Within r²SCAN+rVV10, the (001) surface of CaB2C6 in Cmmm is found to have a work function of 2.7 eV.
a (100)-oriented Fe3Rh4Si surface in I4/mmm, tetragonal was studied in r2SCAN meta-GGA, where its work function equals 4.8 eV.
Within DFT (PBEsol), a (211)-oriented CeB4 surface in P4/mbm, tetragonal is found to have a work function of 4.0 eV.
Within r2SCAN meta-GGA, a (001)-oriented Ca5Au4 surface in P2_1/c, monoclinic is found to have a work function of 2.8 eV.
a (01-12)-oriented MnCoGa surface in P-3m1, trigonal was studied in r2SCAN meta-GGA, where its work function equals 4.6 eV.
Within r2SCAN meta-GGA, a (041)-oriented W3B surface in Cmcm, orthorhombic is found to have a work function of 4.5 eV.
Within r2SCAN meta-GGA, the (20-21) surface of GdCo3B2 in P6/mmm is found to have a work function of 3.7 eV.
The (10-10) surface of Gd2PdAl3 in P63/mmc was studied in r2SCAN meta-GGA, where its work function equals 3.1 eV.
The (301) surface of Th2S3 in Pnma was studied in r2SCAN meta-GGA, where its work function equals 3.4 eV.
Within r2SCAN meta-GGA, a (01-11)-oriented Ir3Si2 surface in P-3m1, trigonal is found to have a work function of 4.9 eV.
Within r2SCAN meta-GGA, the (131) surface of Mg2Pt3In in Cmmm is found to have a work function of 4.5 eV.
The (112) surface of Nb5GaSn2 in I4/mcm was studied in r²SCAN+rVV10, where its work function equals 4.0 eV.
Within r2SCAN meta-GGA, the (11-21) surface of SrMg5 in P6/mmm is found to have a work function of 3.5 eV.
a (201)-oriented HfSnSe surface in P4/nmm, tetragonal was studied in r2SCAN meta-GGA, where its work function equals 4.6 eV.
a (101)-oriented ScHf5N5 surface in C2/m, monoclinic was studied in r2SCAN meta-GGA, where its work function equals 2.6 eV.
a (001)-oriented HoCoSi surface in P4/nmm, tetragonal (spin polarization neglected) was studied in r2SCAN meta-GGA, where its work function equals 3.0 eV.
Within r2SCAN meta-GGA, the (101) surface of Sc2RhGa8 in P4/mmm is found to have a work function of 4.1 eV.
Within r2SCAN meta-GGA, a (100)-oriented MnFe6Co5 surface in Cmmm, orthorhombic is found to have a work function of 4.8 eV.
The (211) surface of SrAg2Au4 in I4/mmm was studied in r2SCAN meta-GGA, where its work function equals 4.0 eV.
Within r2SCAN meta-GGA, a (001)-oriented MgHfSb surface in I4/mmm, tetragonal is found to have a work function of 3.4 eV.
a (10-14)-oriented ErWC2 surface in R-3m, rhombohedral was studied in r2SCAN meta-GGA, where its work function equals 3.4 eV.
Within DFT (PBEsol), the (10-11) surface of Zr2AlN in P63/mmc is found to have a work function of 3.9 eV.
a (211)-oriented ScAu2In surface in Fm-3m, cubic was studied in r²SCAN+rVV10, where its work function equals 4.1 eV.
a (11-21)-oriented Ce3Bi2S surface in P-3m1, trigonal was studied in r2SCAN meta-GGA, where its work function equals 3.1 eV.
Within r2SCAN meta-GGA, a (201)-oriented Hf2NbGe2 surface in P4/mbm, tetragonal is found to have a work function of 4.3 eV.
Within r2SCAN meta-GGA, the (10-12) surface of NaPt3B in P6/mmm is found to have a work function of 4.3 eV.
Within DFT (PBEsol), a (100)-oriented D8m Cr5Si3 surface (spin polarization neglected) is found to have a work function of 4.3 eV.
Within r2SCAN meta-GGA, a (001)-oriented ZrNi2Rh surface in Cmcm, orthorhombic is found to have a work function of 4.5 eV.
a (10-10)-oriented Pd7Ag2 surface in P-31m, trigonal was studied in r²SCAN+rVV10, where its work function equals 4.7 eV.
a (11-4)-oriented Mg3AuGa3 surface in C2/m, monoclinic was studied in r2SCAN meta-GGA, where its work function equals 3.9 eV.
a (10-11)-oriented ThIr2O6 surface in P-31m, trigonal was studied in r2SCAN meta-GGA, where its work function equals 4.8 eV.
a (100)-oriented TiNi2Cu surface in Pmmn, orthorhombic (spin polarization neglected) was studied in r2SCAN meta-GGA, where its work function equals 4.7 eV.